Calculations on a cobalt substitutional on zinc (CoZn) in B4 ZnO (charge +1, spin 2, about Cs symmetry, nucleus: Zn with 4 O at 1.96 to 2.03 Å, 3.23 Å from the atom with the most spin, mean of 2 alike) with PBEsol on HSE06 geometries (remark: not a gapped ground state in this method; the isotropic part lacks core polarization) yield a ⁶⁷Zn isotropic hyperfine interaction A$_{iso}$ of 0.24 MHz and a b(⁶⁷Zn) (hyperfine convention A∥ = a + 2b) of 0.34 MHz.
Calculations on Ga on Zn's site next to a vacancy of In in InGaZnO4 (P2/m) (Ga and Zn ordered in rows, charge -1, spin 1/2, on the In site with 6 O at a mean 2.19 Å, about Cs symmetry, nucleus: Zn with 5 O at 1.96 to 2.22 Å, 2.02 Å from the atom with the most spin) with DD-PBE0 on HSE06 geometries (remark: the isotropic part lacks core polarization) yield a ⁶⁷Zn isotropic hyperfine interaction A$_{iso}$ of -17.0 MHz and a b(⁶⁷Zn) (hyperfine convention A∥ = a + 2b) of 1.91 MHz.